DFT results

## Lu2HgS4 (Fd-3m)
HSE06@PBE results
calculated energy band gap: 1.31 eV